{"formula": "α-cristobalite SiO2(101) with 4.9 single silanols per nm²", "case": "band of the Si-O stretch of O bonded to Hf and Si (mixed with the C-C stretch of CH3 bonded to C; one mode per cell) at the reacting site after the step O-H* + Hf(NEt2)4 → O-Hf(NEt2)3* + HNEt2, 1.6 nm² cell", "xc": "r2SCAN+rVV10", "remark": "not checked against measurements; the product may have lower forms", "infrared intensity per cell for polarization perpendicular to the surface [km/mol]": 67}